Simulation summary

YBiSn$_{2}$O$_{7}$ (Imma, #74), holes by HSE06+SOC -> Seebeck coefficient at 300 K (doping 1e+18 per cm³) 533 μV/K, Seebeck coefficient at 300 K (doping 1e+19 per cm³) 336 μV/K, Seebeck coefficient at 300 K (doping 1e+20 per cm³) 155 μV/K, Seebeck coefficient at 300 K (doping 1e+21 per cm³) 50 μV/K
BaAlSiH (P3m1), electrons by HSE06+SOC -> Seebeck coefficient at 300 K (doping 1e+18 per cm³) -546 μV/K, Seebeck coefficient at 300 K (doping 1e+19 per cm³) -348 μV/K, Seebeck coefficient at 300 K (doping 1e+20 per cm³) -157 μV/K, Seebeck coefficient at 300 K (doping 1e+21 per cm³) -34 μV/K
CaAl2Si2-type BaMg$_{2}$As$_{2}$, holes by HSE06+SOC -> Seebeck coefficient at 300 K (doping 1e+18 per cm³) 473 μV/K, Seebeck coefficient at 300 K (doping 1e+19 per cm³) 284 μV/K, Seebeck coefficient at 300 K (doping 1e+20 per cm³) 126 μV/K, Seebeck coefficient at 300 K (doping 1e+21 per cm³) 45 μV/K
Cu$_{2}$HgSnSe$_{2}$S$_{2}$ (Fmm2, #42), holes by r²SCAN+SOC (remark: The undoped crystal's own electrons and holes change the coefficient by 10 μV/K or more up to 10¹⁹ per cm³ at 300 K, up to 10²⁰ at 600 K and up to 10²⁰ at 900 K, and the second set's often at heavier doping and lower temperature too. Those values, of which some even have their sign reversed, hang on the gap, and on giving electrons and holes the same relaxation time. r2SCAN usually makes a gap too narrow. HSE06 gives these bands a gap of 0.54 eV) -> Seebeck coefficient at 300 K (doping 1e+18 per cm³) -66 μV/K, Seebeck coefficient at 300 K (doping 1e+19 per cm³) 223 μV/K, Seebeck coefficient at 300 K (doping 1e+20 per cm³) 197 μV/K, Seebeck coefficient at 300 K (doping 1e+21 per cm³) 67 μV/K
La$_{3}$SnO$_{6}$ (Cmc2$_{1}$, #36), holes by HSE06+SOC -> Seebeck coefficient at 300 K (doping 1e+18 per cm³) 0 μV/K, Seebeck coefficient at 300 K (doping 1e+19 per cm³) 3 μV/K, Seebeck coefficient at 300 K (doping 1e+20 per cm³) 23 μV/K, Seebeck coefficient at 300 K (doping 1e+21 per cm³) -1 μV/K
LiSmCu$_{2}$P$_{2}$ (P$\bar{3}$m1, #164), conduction electrons by HSE -> Seebeck coefficient at 300 K (doping 1e+18 per cm³) -9 μV/K, Seebeck coefficient at 300 K (doping 1e+19 per cm³) -9 μV/K, Seebeck coefficient at 300 K (doping 1e+20 per cm³) -10 μV/K, Seebeck coefficient at 300 K (doping 1e+21 per cm³) -15 μV/K
CsCa(NO2)3 (R3), electrons by r²SCAN+SOC (remark: The electrons are so heavy that they may hop rather than move in bands, which the calculation assumes) -> Seebeck coefficient at 300 K (doping 1e+18 per cm³) -756 μV/K, Seebeck coefficient at 300 K (doping 1e+19 per cm³) -558 μV/K, Seebeck coefficient at 300 K (doping 1e+20 per cm³) -360 μV/K, Seebeck coefficient at 300 K (doping 1e+21 per cm³) -169 μV/K
orthorhombic GeS2 (Fdd2), holes by HSE06+SOC (remark: The holes are so heavy that they may hop rather than move in bands, which the calculation assumes) -> Seebeck coefficient at 300 K (doping 1e+18 per cm³) 762 μV/K, Seebeck coefficient at 300 K (doping 1e+19 per cm³) 564 μV/K, Seebeck coefficient at 300 K (doping 1e+20 per cm³) 367 μV/K, Seebeck coefficient at 300 K (doping 1e+21 per cm³) 180 μV/K
Ag$_{2}$GeTe$_{3}$ (Cmc2$_{1}$, #36), conduction electrons by HSE06+SOC -> Seebeck coefficient at 300 K (doping 1e+18 per cm³) -195 μV/K, Seebeck coefficient at 300 K (doping 1e+19 per cm³) -99 μV/K, Seebeck coefficient at 300 K (doping 1e+20 per cm³) -99 μV/K, Seebeck coefficient at 300 K (doping 1e+21 per cm³) -39 μV/K
diphosphorus pentoxide (P$_{2}$O$_{5}$) (Fdd2, #43), conduction electrons by r²SCAN+SOC -> Seebeck coefficient at 300 K (doping 1e+18 per cm³) -416 μV/K, Seebeck coefficient at 300 K (doping 1e+19 per cm³) -224 μV/K, Seebeck coefficient at 300 K (doping 1e+20 per cm³) -75 μV/K
Al3AsTe3 (Cm), holes by r²SCAN+SOC (remark: The undoped crystal's own electrons and holes change the coefficient by 10 μV/K or more up to 10¹⁹ per cm³ at 900 K, and the second set's often at heavier doping and lower temperature too. Those values hang on the gap, and on giving electrons and holes the same relaxation time. r2SCAN usually makes a gap too narrow. HSE06 gives these bands a gap of 1.13 eV) -> Seebeck coefficient at 300 K (doping 1e+18 per cm³) 563 μV/K, Seebeck coefficient at 300 K (doping 1e+19 per cm³) 365 μV/K, Seebeck coefficient at 300 K (doping 1e+20 per cm³) 175 μV/K, Seebeck coefficient at 300 K (doping 1e+21 per cm³) 31 μV/K
magnesium hexafluoroantimonate (MgSb$_{2}$F$_{12}$) (P$\bar{1}$, #2), holes by HSE06+SOC (remark: The holes are so heavy that they may hop rather than move in bands, which the calculation assumes) -> Seebeck coefficient at 300 K (doping 1e+18 per cm³) 764 μV/K, Seebeck coefficient at 300 K (doping 1e+19 per cm³) 566 μV/K, Seebeck coefficient at 300 K (doping 1e+20 per cm³) 368 μV/K, Seebeck coefficient at 300 K (doping 1e+21 per cm³) 183 μV/K
Sr$_{2}$La$_{2}$MgTi$_{3}$O$_{12}$ (P1, #1), holes by r²SCAN+SOC -> Seebeck coefficient at 300 K (doping 1e+18 per cm³) 661 μV/K, Seebeck coefficient at 300 K (doping 1e+19 per cm³) 463 μV/K, Seebeck coefficient at 300 K (doping 1e+20 per cm³) 268 μV/K, Seebeck coefficient at 300 K (doping 1e+21 per cm³) 105 μV/K
Al2GeO4 (Ama2), electrons by r²SCAN+SOC -> Seebeck coefficient at 300 K (doping 1e+18 per cm³) -517 μV/K, Seebeck coefficient at 300 K (doping 1e+19 per cm³) -324 μV/K, Seebeck coefficient at 300 K (doping 1e+20 per cm³) -167 μV/K, Seebeck coefficient at 300 K (doping 1e+21 per cm³) -72 μV/K
ZnGe$_{2}$F$_{6}$ (C2/c, #15), conduction electrons by HSE06+SOC -> Seebeck coefficient at 300 K (doping 1e+18 per cm³) -724 μV/K, Seebeck coefficient at 300 K (doping 1e+19 per cm³) -526 μV/K, Seebeck coefficient at 300 K (doping 1e+20 per cm³) -330 μV/K, Seebeck coefficient at 300 K (doping 1e+21 per cm³) -147 μV/K
HfCuSiAs (P4/nmm, #129), conduction electrons by r²SCAN+SOC (remark: The undoped crystal's own electrons and holes change the coefficient by 10 μV/K or more up to 10²¹ per cm³ at 300 K, up to 10²¹ at 600 K and up to 10²¹ at 900 K, and the second set's often at heavier doping and lower temperature too. Those values hang on the overlap, and on giving electrons and holes the same relaxation time. r2SCAN can close a real gap) -> Seebeck coefficient at 300 K (doping 1e+18 per cm³) -6 μV/K, Seebeck coefficient at 300 K (doping 1e+19 per cm³) -6 μV/K, Seebeck coefficient at 300 K (doping 1e+20 per cm³) -6 μV/K, Seebeck coefficient at 300 K (doping 1e+21 per cm³) -4 μV/K
C$_{10}$H$_{12}$CdN$_{4}$O$_{4}$ (P$\bar{1}$, #2), holes by r²SCAN+SOC (remark: The holes are so heavy that they may hop rather than move in bands, which the calculation assumes) -> Seebeck coefficient at 300 K (doping 1e+18 per cm³) 750 μV/K, Seebeck coefficient at 300 K (doping 1e+19 per cm³) 552 μV/K, Seebeck coefficient at 300 K (doping 1e+20 per cm³) 353 μV/K, Seebeck coefficient at 300 K (doping 1e+21 per cm³) 149 μV/K
dysprosia (Dy$_{2}$O$_{3}$) (P$\bar{3}$m1, #164), conduction electrons by r²SCAN+SOC -> Seebeck coefficient at 300 K (doping 1e+18 per cm³) -521 μV/K, Seebeck coefficient at 300 K (doping 1e+19 per cm³) -325 μV/K, Seebeck coefficient at 300 K (doping 1e+20 per cm³) -145 μV/K, Seebeck coefficient at 300 K (doping 1e+21 per cm³) -46 μV/K
AgTaO3 (R3c), electrons by r²SCAN+SOC -> Seebeck coefficient at 300 K (doping 1e+18 per cm³) -596 μV/K, Seebeck coefficient at 300 K (doping 1e+19 per cm³) -399 μV/K, Seebeck coefficient at 300 K (doping 1e+20 per cm³) -214 μV/K, Seebeck coefficient at 300 K (doping 1e+21 per cm³) -72 μV/K
cadmium metavanadate (CdV$_{2}$O$_{6}$) (C2/m, #12), holes by r²SCAN+SOC -> Seebeck coefficient at 300 K (doping 1e+18 per cm³) 798 μV/K, Seebeck coefficient at 300 K (doping 1e+19 per cm³) 600 μV/K, Seebeck coefficient at 300 K (doping 1e+20 per cm³) 402 μV/K, Seebeck coefficient at 300 K (doping 1e+21 per cm³) 206 μV/K
KAgSe (P4/nmm, #129), conduction electrons by HSE06+SOC -> Seebeck coefficient at 300 K (doping 1e+18 per cm³) -289 μV/K, Seebeck coefficient at 300 K (doping 1e+19 per cm³) -118 μV/K, Seebeck coefficient at 300 K (doping 1e+20 per cm³) -32 μV/K
Ba$_{3}$P$_{3}$N$_{7}$ (P2/c, #13), conduction electrons by r²SCAN+SOC -> Seebeck coefficient at 300 K (doping 1e+18 per cm³) -653 μV/K, Seebeck coefficient at 300 K (doping 1e+19 per cm³) -455 μV/K, Seebeck coefficient at 300 K (doping 1e+20 per cm³) -260 μV/K, Seebeck coefficient at 300 K (doping 1e+21 per cm³) -85 μV/K
CuAlCOCl$_{4}$ (P$\bar{1}$, #2), conduction electrons by HSE06+SOC (remark: The electrons are so heavy that they may hop rather than move in bands, which the calculation assumes) -> Seebeck coefficient at 300 K (doping 1e+18 per cm³) -766 μV/K, Seebeck coefficient at 300 K (doping 1e+19 per cm³) -567 μV/K, Seebeck coefficient at 300 K (doping 1e+20 per cm³) -369 μV/K, Seebeck coefficient at 300 K (doping 1e+21 per cm³) -173 μV/K
MoS2 (P-6m2), electrons by HSE06+SOC -> Seebeck coefficient at 300 K (doping 1e+18 per cm³) -566 μV/K, Seebeck coefficient at 300 K (doping 1e+19 per cm³) -369 μV/K, Seebeck coefficient at 300 K (doping 1e+20 per cm³) -186 μV/K, Seebeck coefficient at 300 K (doping 1e+21 per cm³) -64 μV/K